Simulation summary

GW (G0W0 from r²SCAN) gives ordered As₂Se₁.₅Te₁.₅ (space group Cm) (biaxial ε∥ = -2%, (100) plane) a theoretical band gap of 0.79 eV. When unstrained As2Se1.5Te1.5 (alloy, amorphous) is measured, the optical gap is 0.94 eV (optical absorption edge). HISS predicts that NaMgCuF₆ (space group P312) has a net spin moment of 0.22 μB per atom. HSE06 predicts that Li2SiSSe2 (space group Imm2) (on the lattice of Li2GeSSe2) (remark: without LO-TO splitting) has a highest phonon wavenumber at q = 0 (without LO–TO splitting) of 492 cm-1. r2SCAN gives MgHf₂Sn (space group P4/mmm) a bulk modulus K of 99 GPa.